DFT results

With r2SCAN meta-GGA, we obtain for a neutral vacancy on the Ge sublattice (next to 2 Ge and 8 Mo) in monoclinic VMo$_4$Ge$_3$ (C2/c, monoclinic) (32-site supercell) a density of states within about 0.4 eV of the Fermi energy of 0.654 states/eV per atom. With DFT (PBEsol), we obtain for neutral Ge on the Zn site in rhombohedral ZnGeN$_2$ (R3m, rhombohedral) (28-site supercell) a computed ε(lowest unoccupied) − ε(highest occupied) of 0.000 eV. With DFT-LDA, we obtain for orthorhombic Pd$_3$Cu$_5$ (Cmmm, orthorhombic) (remark: doubtful: it includes the strain energy of another functional's geometry) a formation enthalpy of -0.07 eV per atom. Calculations on a neutral P vacancy (site 4 of 4) in In7GaP6Sb2 (Cm) (32-atom cell, from the pure elements) with HSE06 hybrid DFT (remark: doubtful: it includes the strain energy of another functional's geometry) yield a formation energy of 2.83 eV. Calculations on monoclinic AuAlS$_2$ (110) (P2/c, monoclinic) (12.6-Å-thick slab) with HISS yield a computed minimum direct band gap of 2.193 eV. Calculations on tetragonal ordered Zr$_{0.8}$Ti$_{0.2}$C (110) (I4/mmm, tetragonal) (4.6-Å-thick slab) with HISS yield a computed electronic band gap of 0.00 eV. With TASK, we obtain for trigonal ordered Rb$_{0.5}$Na$_{2.5}$As (P3m1, trigonal) a strong optical absorption onset E$_{onset}$ at 10 μm⁻¹ of 2.823 eV, a R at 589 nm of 17.65 %, a refractive index n (λ = 589 nm) of 2.436, a 589 nm extinction coefficient of 0.162, a refractive index n (λ = 193 nm) of 1.583 and a 193 nm extinction coefficient of 1.379. With DFT (PBEsol), we obtain for neutral P on the Fe site in tetragonal SrFe$_2$P$_4$ (I4/mmm, tetragonal) (28-site supercell, all Δμ = 0 relative to the elemental phases) a formation energy of 2.92 eV. With r2SCAN+SOC, we obtain for Zr on the Nb site in 1T-NbTe$_2$ (on 1 of 9 sublattice sites) a density of states within about 0.4 eV of the Fermi energy of 0.586 states/eV per atom. Calculations on Ta4AlC3 (P63/mmc) with HSE12 yield a density of states within about 0.4 eV of the Fermi energy of 0.251 states/eV per atom. With DFT (PBEsol), we obtain for tetragonal Mg$_4$YPt$_2$ (001) (P4$_2$/mnm, tetragonal) (4.4-Å-thick slab) a specific surface energy of 1.11 J m-2. With r2SCAN meta-GGA, we obtain for the (11-20) surface of PtAg2Cu3 (R3m) (8.1 Å film) a specific surface energy of 1.43 J m-2.